At the r2SCAN+rVV10 level, La2PTe in R-3m shows a principal EFG component Vzz at the Te site of 1.46 ×10²¹ V/m² and an asymmetry parameter of the electric field gradient at Te of 0.00.

At the r2SCAN+U+rVV10 level, Rb2VCl5 in Fmm2 shows a principal EFG component Vzz at the Rb site of 1.74 ×10²¹ V/m², an asymmetry parameter of the electric field gradient at Rb of 0.00, a Rb quadrupolar coupling magnitude of 5.62 MHz, a highest nuclear quadrupole resonance frequency of rubidium of 2.81 MHz, a principal EFG component Vzz at the V site of -11.2 ×10²¹ V/m² and an asymmetry parameter of the electric field gradient at V of 0.65.

According to r2SCAN+rVV10, Cr2Te2Se in R-3m has a principal EFG component Vzz at the Cr site of 0.40 ×10²¹ V/m², an asymmetry parameter of the electric field gradient at Cr of 0.00, a Cr quadrupolar coupling magnitude of 1.46 MHz, a highest nuclear quadrupole resonance frequency of chromium of 0.732 MHz, a principal EFG component Vzz at the Te site of -11.9 ×10²¹ V/m² and an asymmetry parameter of the electric field gradient at Te of 0.00.

At the r2SCAN meta-GGA level, La2NiRh4Sn3 in P-4m2 shows a principal EFG component Vzz at the La site of 2.78 ×10²¹ V/m², an asymmetry parameter of the electric field gradient at La of 0.19, a La quadrupolar coupling magnitude of 13.9 MHz, a highest nuclear quadrupole resonance frequency of lanthanum of 2.96 MHz, a principal EFG component Vzz at the Ni site of -0.08 ×10²¹ V/m² and an asymmetry parameter of the electric field gradient at Ni of 0.00.

At the r2SCAN+rVV10 level, Rb2AgH3 in Fmmm shows a principal EFG component Vzz at the Ag site of 34.0 ×10²¹ V/m² and an asymmetry parameter of the electric field gradient at Ag of 0.17.

According to r2SCAN meta-GGA, Ba2NbMoN5 in Cmc2_1 has a principal EFG component Vzz at the Nb site of 8.22 ×10²¹ V/m², an asymmetry parameter of the electric field gradient at Nb of 0.77, a Nb quadrupolar coupling magnitude of 63.6 MHz, a highest nuclear quadrupole resonance frequency of niobium of 10.1 MHz, a principal EFG component Vzz at the Mo site of -9.00 ×10²¹ V/m² and an asymmetry parameter of the electric field gradient at Mo of 0.52.

According to r2SCAN meta-GGA, LuRuO4 in P2_1/c has a principal EFG component Vzz at the Lu site of 15.3 ×10²¹ V/m², an asymmetry parameter of the electric field gradient at Lu of 0.67, a Lu quadrupolar coupling magnitude of 1295 MHz, a highest nuclear quadrupole resonance frequency of lutetium of 264 MHz, a principal EFG component Vzz at the Ru site of 2.68 ×10²¹ V/m² and an asymmetry parameter of the electric field gradient at Ru of 0.53.

At the r2SCAN meta-GGA level, NbFe9Al2 in P4/mmm shows a principal EFG component Vzz at the Nb site of -4.04 ×10²¹ V/m², an asymmetry parameter of the electric field gradient at Nb of 0.00, a Nb quadrupolar coupling magnitude of 31.3 MHz, a highest nuclear quadrupole resonance frequency of niobium of 5.21 MHz, a principal EFG component Vzz at the Al site of -0.11 ×10²¹ V/m² and an asymmetry parameter of the electric field gradient at Al of 0.00.

At the r2SCAN meta-GGA level, FeNiPd6 in P4/mmm shows a principal EFG component Vzz at the Fe site of -1.16 ×10²¹ V/m², an asymmetry parameter of the electric field gradient at Fe of 0.00, a principal EFG component Vzz at the Ni site of 9.17 ×10²¹ V/m², an asymmetry parameter of the electric field gradient at Ni of 0.00, a Ni quadrupolar coupling magnitude of 35.9 MHz and a highest nuclear quadrupole resonance frequency of nickel of 18.0 MHz.

According to r2SCAN meta-GGA, Ca3MnNb3N8 in R-3m has a principal EFG component Vzz at the Ca site of -3.66 ×10²¹ V/m², an asymmetry parameter of the electric field gradient at Ca of 0.01, a Ca quadrupolar coupling magnitude of 3.61 MHz, a highest nuclear quadrupole resonance frequency of calcium of 0.774 MHz, a principal EFG component Vzz at the Mn site of -1.98 ×10²¹ V/m² and an asymmetry parameter of the electric field gradient at Mn of 0.00.

According to r2SCAN+U+rVV10, PaTiI6 in P-31m has a principal EFG component Vzz at the Ti site of 4.66 ×10²¹ V/m², an asymmetry parameter of the electric field gradient at Ti of 0.77, a Ti quadrupolar coupling magnitude of 27.9 MHz, a highest nuclear quadrupole resonance frequency of titanium of 5.59 MHz, a principal EFG component Vzz at the I site of -18.9 ×10²¹ V/m² and an asymmetry parameter of the electric field gradient at I of 0.69.

According to r2SCAN+rVV10, BaRuSb2 in Cmcm has a principal EFG component Vzz at the Ba site of 2.52 ×10²¹ V/m², an asymmetry parameter of the electric field gradient at Ba of 0.30, a Ba quadrupolar coupling magnitude of 14.4 MHz, a highest nuclear quadrupole resonance frequency of barium of 7.30 MHz, a principal EFG component Vzz at the Ru site of 0.97 ×10²¹ V/m² and an asymmetry parameter of the electric field gradient at Ru of 0.09.

At the r2SCAN meta-GGA level, YSiBO5 in P3_1 shows a principal EFG component Vzz at the Y site of -11.2 ×10²¹ V/m², an asymmetry parameter of the electric field gradient at Y of 0.68, a principal EFG component Vzz at the Si site of -4.19 ×10²¹ V/m², an asymmetry parameter of the electric field gradient at Si of 0.92, a principal EFG component Vzz at the B site of 0.63 ×10²¹ V/m² and an asymmetry parameter of the electric field gradient at B of 0.76.

At the r2SCAN meta-GGA level, Ba3Zn3Al in Cmcm shows a principal EFG component Vzz at the Al site of 1.10 ×10²¹ V/m², an asymmetry parameter of the electric field gradient at Al of 0.82, an Al quadrupolar coupling magnitude of 3.91 MHz and a highest nuclear quadrupole resonance frequency of aluminum of 1.07 MHz.

At the r2SCAN meta-GGA level, AcH(CN2) in Cmcm shows a principal EFG component Vzz at the Ac site of 27.6 ×10²¹ V/m², an asymmetry parameter of the electric field gradient at Ac of 0.01, a principal EFG component Vzz at the C site of -4.23 ×10²¹ V/m², an asymmetry parameter of the electric field gradient at C of 0.01, a principal EFG component Vzz at the N site of 1.22 ×10²¹ V/m² and an asymmetry parameter of the electric field gradient at N of 0.63.

At the r2SCAN meta-GGA level, Sr2YbReO6 in Fm-3m shows a principal EFG component Vzz at the Sr site of 0.41 ×10²¹ V/m², an asymmetry parameter of the electric field gradient at Sr of 0.00, a Sr quadrupolar coupling magnitude of 3.05 MHz, a highest nuclear quadrupole resonance frequency of strontium of 0.508 MHz, a principal EFG component Vzz at the O site of 1.97 ×10²¹ V/m² and an asymmetry parameter of the electric field gradient at O of 0.00.